Task: estimate the r2SCAN result for Ru (No. 194) (isotropic in-plane tensile strain, (11-20) orientation, out-of-plane lattice spacing optimized).
Answer: biaxial modulus in the linear elastic regime 708 GPa